hydroxylated monoclinic HfO2(-111), with 2.3 terminal OH, 2.3 bridging OH and 2.3 H2O per nm², one impact of a neutral 25 eV Ar atom, incident along the normal, on a line that passes 1.16 Å from H 0.2 Å above the top and 1.18 Å from O 0.3 Å below the top, slab at 0 K, depths below the host's highest atom, negative above it; r2SCAN molecular dynamics (remark: one trajectory, not a mean); depth z of the projectile 1.2 fs into the simulation: -2.95 angstrom; depth z of the projectile 7.1 fs into the simulation: -2.30 angstrom; depth z of the projectile 13 fs into the simulation: -1.66 angstrom; depth z of the projectile 19 fs into the simulation: -1.04 angstrom; depth z of the projectile 26.1 fs into the simulation: -0.40 angstrom; depth z of the projectile 33.9 fs into the simulation: 0.21 angstrom
β-Si3N4(0001) with surface densities of 6.0 nm⁻² for NH2 and 6.0 nm⁻² for NH, one impact of a neutral 50 eV Ar atom, incidence along the normal, b = 0.52 Å to H at height 0.9 Å above the top and b = 0.98 Å to N at the top, aimed 0.1 Å from the highest Si atom, slab at 0 K, depths referenced to the host's highest atom, positive below, negative above; r2SCAN molecular dynamics (remark: one trajectory, not a mean); depth z of the projectile 29.3 fs into the simulation: -0.01 angstrom; depth z of the projectile 31.8 fs into the simulation: 0.17 angstrom; depth z of the projectile 60 fs into the simulation: 0.09 angstrom; depth z of the projectile 93.5 fs into the simulation: -1.10 angstrom; depth z of the projectile 124.1 fs into the simulation: -2.27 angstrom; depth z of the projectile 155.5 fs into the simulation: -3.48 angstrom
bare TiN(100) surface, one impact of a neutral 15 eV Ar atom, normal impact, 0.1 Å off the highest Ti site, straight-line path 0.10 Å from an Ti 0.2 Å beneath the top and 0.10 Å from an N 2.2 Å beneath the top, slab temperature 0 K, depth zero at the host's top atom, positive beneath and negative above it; r2SCAN molecular dynamics (remark: one trajectory, not a mean); depth z of the projectile 1.3 fs into the simulation: -4.09 angstrom; depth z of the projectile 8.9 fs into the simulation: -3.44 angstrom; depth z of the projectile 16.6 fs into the simulation: -2.79 angstrom; depth z of the projectile 24.2 fs into the simulation: -2.14 angstrom; depth z of the projectile 32.7 fs into the simulation: -1.51 angstrom; depth z of the projectile 36.7 fs into the simulation: -1.33 angstrom
α-cristobalite SiO2(101) with 4.9 single silanols per nm², after adding 2.5 HCl per nm², one impact of a neutral 50 eV Ar atom, incident along the normal, aimed at a point 0.1 Å from the highest Si atom, on a line that passes 1.16 Å from H 0.5 Å above the top and 0.81 Å from O 0.1 Å below the top, slab at 0 K, depths below the host's highest atom, negative above it; r2SCAN molecular dynamics (remark: the slab is thin for this impact; one trajectory, not a mean); depth z of the projectile 22.9 fs into the simulation: -0.62 angstrom; depth z of the projectile 28.7 fs into the simulation: -0.05 angstrom; depth z of the projectile 75.3 fs into the simulation: 0.31 angstrom; depth z of the projectile 126.3 fs into the simulation: -0.69 angstrom; depth z of the projectile 180.5 fs into the simulation: -2.04 angstrom; depth z of the projectile 254.9 fs into the simulation: -3.89 angstrom
F/Si(100) at a coverage of 13.5 atoms/nm² (starting from the clean p(2×2) buckled-dimer surface), one impact of a neutral 50 eV Ar atom, normal incidence, aimed 0.1 Å from the highest Si atom, on a line passing 1.30 Å from F 0.8 Å above the top and 1.50 Å from F 0.6 Å above the top, slab at 0 K, depth measured below the host's highest atom, negative above it; r2SCAN molecular dynamics (remark: the slab is thin for this impact; one trajectory, not a mean); depth z of the projectile 44.6 fs into the simulation: -1.22 angstrom; depth z of the projectile 66.6 fs into the simulation: -1.71 angstrom; depth z of the projectile 87.7 fs into the simulation: -2.30 angstrom; depth z of the projectile 108.7 fs into the simulation: -2.91 angstrom
free-standing single-layer hexagonal BN, one impact of a neutral 35 eV Ar atom, perpendicular impact aimed 0.71 Å off a top B and 0.73 Å off a top N, slab held at 0 K, depths counted downward from the highest host atom, negative above it; r2SCAN molecular dynamics (remark: one trajectory, not a mean); depth z of the projectile 64.5 fs into the simulation: -0.52 angstrom; depth z of the projectile 105 fs into the simulation: -0.92 angstrom; depth z of the projectile 141.1 fs into the simulation: -1.44 angstrom; depth z of the projectile 176 fs into the simulation: -2.01 angstrom; depth z of the projectile 208 fs into the simulation: -2.56 angstrom
bare Ru(0001) surface, one impact of a neutral 35 eV Ar atom, normal impact, in-plane distance from the aim point 0.77 Å for outermost-layer Ru and 1.30 Å for Ru at depth 2.0 Å, sample at 0 K, depths referenced to the topmost host atom, negative outward; r2SCAN molecular dynamics (remark: one trajectory, not a mean); depth z of the projectile 29.5 fs into the simulation: -0.96 angstrom; depth z of the projectile 38.6 fs into the simulation: -1.01 angstrom; depth z of the projectile 56.1 fs into the simulation: -1.92 angstrom; depth z of the projectile 64 fs into the simulation: -2.45 angstrom; depth z of the projectile 71.7 fs into the simulation: -2.98 angstrom; depth z of the projectile 87.1 fs into the simulation: -4.04 angstrom
freestanding 1LG, one impact of a neutral 25 eV Ar atom, incident along the normal, aimed at a point 0.1 Å from the highest C atom, on a line that passes 0.10 Å from C at the top and 1.36 Å from C at the top, slab at 0 K, depths below the host's highest atom, negative above it; r2SCAN molecular dynamics (remark: one trajectory, not a mean); depth z of the projectile 71.9 fs into the simulation: -1.28 angstrom; depth z of the projectile 95.3 fs into the simulation: -1.89 angstrom
MoS2 (monolayer), one impact of a neutral 5 eV O atom, incident normally, aimed 0.1 Å from the top Mo atom, path 1.77 Å from an outermost S and 1.80 Å from another outermost S, slab at 0 K, depth is distance below the host's highest atom, negative above it; r2SCAN molecular dynamics (remark: one trajectory, not a mean); depth z of the projectile 1.2 fs into the simulation: -2.86 angstrom; depth z of the projectile 9.2 fs into the simulation: -2.23 angstrom; depth z of the projectile 17.3 fs into the simulation: -1.60 angstrom; depth z of the projectile 25.8 fs into the simulation: -0.98 angstrom; depth z of the projectile 35.2 fs into the simulation: -0.37 angstrom; depth z of the projectile 50 fs into the simulation: -0.05 angstrom
bare Mo(110), one impact of a neutral 50 eV Ar atom, incident at 75° from the normal, on a line that passes 1.83 Å from Mo at the top and 1.43 Å from Mo at the top, slab at 0 K, depths below the host's highest atom, negative above it; r2SCAN molecular dynamics (remark: one trajectory, not a mean); depth z of the projectile 0.8 fs into the simulation: -4.18 angstrom; depth z of the projectile 5 fs into the simulation: -4.01 angstrom; depth z of the projectile 9.2 fs into the simulation: -3.85 angstrom; depth z of the projectile 13.4 fs into the simulation: -3.68 angstrom; depth z of the projectile 17.6 fs into the simulation: -3.52 angstrom; depth z of the projectile 21.8 fs into the simulation: -3.35 angstrom
bare W(100), one impact of a neutral 25 eV He atom, incident along the normal, on a line that passes 1.81 Å from W at the top and 1.89 Å from W at the top, slab at 0 K, depths below the host's highest atom, negative above it; r2SCAN molecular dynamics (remark: one trajectory, not a mean); depth z of the projectile 169.1 fs into the simulation: -3.48 angstrom
GaN(0001) carrying 3 Cl per 4 outermost Ga, one impact of a neutral 35 eV Ar atom, incident normally, aim point 0.1 Å from the uppermost atom, Cl, path passing Cl 2.1 Å above the top at 0.13 Å and Ga at the top at 0.40 Å, slab at 0 K, depth is distance below the host's highest atom, negative above it; r2SCAN molecular dynamics (remark: one trajectory, not a mean); depth z of the projectile 51.2 fs into the simulation: -3.49 angstrom; depth z of the projectile 70.5 fs into the simulation: -3.99 angstrom; depth z of the projectile 91.2 fs into the simulation: -4.55 angstrom; depth z of the projectile 110.8 fs into the simulation: -5.10 angstrom; depth z of the projectile 130.5 fs into the simulation: -5.65 angstrom